Computed values

## a free-standing (001) film of 6 cation layers cut from tetragonal (P42/nmc) ZrO2, indexed on a 3.6 × 3.6 × 5.2 Å cell, with 1 × (O replaced by 2 Cl) on each face per 26 Å² cell
r2SCAN on r2SCAN+rVV10 geometries results
remark: not checked against measurements; the bare film is only metastable; it may have no barrier to the lower form; only metastable
oxygen-to-chlorine substitution energy of the bare film per O replaced by 2 Cl (reactant HCl, byproduct H$_{2}$O, negative if favorable): -0.210 eV

## a free-standing (010) film of 6 cation layers cut from polar orthorhombic (Pca21) HfO2, polar axis c, with 1 H2O taken up on each face per 26 Å² cell
HSE06 on r2SCAN+rVV10 geometries results
remark: the same calculation in r2SCAN+rVV10 missed its lab check; the bare film is only metastable
adsorption energy per H$_{2}$O relative to the bare film (negative if favorable): -1.831 eV

## isolated slab with 6 metal-atom layers built from bulk ferroelectric Pca21 Hf$_{0.5}$Zr$_{0.5}$O$_{2}$ in the (001) orientation, c polar axis, Hf and Zr ordered in alternate planes, +1.5% biaxial in-plane strain, 1 pairs of OH⁻ (positive face) and H⁺ (negative face) per 27 Å² cell
LDA on r2SCAN+rVV10 geometries results
remark: not checked against measurements; rough, as the bare film leaves this phase
reaction energy relative to the bare film per pair of charges added to the surfaces, with uptake of H$_{2}$O (negative if favorable): -1.604 eV